First-principles data

triclinic CuAuF5 [P-1], at 300 K | r2SCAN | median free path of the heat carriers: 3.2 nm | median group velocity of heat-carrying phonons: 1.8 km s⁻¹ | median lifetime of the phonons responsible for heat conduction: 2.1 ps
monoclinic CaPdF5 [C2/c] | r2SCAN | net spin moment: 0.00 μ_B/atom
Lu2V2O7 [P1] | HSE06 | ion-clamped dielectric constant: 4.52 | optical refractive index: 2.13 | Δn: 0.480 | below-gap reflectance: 0.130 | α_e: 19.7 Å³ per formula unit
trigonal RhSi2O(PO4)3 [P321] | r2SCAN (remark: without LO-TO splitting) | highest phonon wavenumber at q = 0 (without LO–TO splitting): 1275 cm⁻¹
Ag2CuPSe4 [I-4] | r2SCAN (remark: has imaginary modes; without LO-TO splitting) | highest phonon wavenumber at q = 0 (without LO–TO splitting): 366 cm⁻¹
rhombohedral CoGa(BO3)2 [R-3], at 300 K | r2SCAN+U | lattice thermal conductivity κ_L of an individual 100 nm crystallite along the a axis: 16 W/(m K) | κ_L ∥ b (within one 100 nm grain): 16 W/(m K) | phonon thermal conductivity in the c direction inside one 100 nm grain: 13 W/(m K)
tetragonal ordered BeSn0.5Si0.5P2 [I-4], holes | HSE06 + SOC | Seebeck coefficient S at T = 300 K and doping concentration 1e+18 cm⁻³: 446 μV K⁻¹ | Seebeck coefficient S at T = 300 K and doping concentration 1e+19 cm⁻³: 261 μV K⁻¹ | Seebeck coefficient S at T = 300 K and doping concentration 1e+20 cm⁻³: 114 μV K⁻¹ | Seebeck coefficient S at T = 300 K and doping concentration 1e+21 cm⁻³: 43 μV K⁻¹
orthorhombic Cu2CdGeTe2S2 [Fmm2] | r2SCAN | cell volume per atom: 23.9 Å³ per atom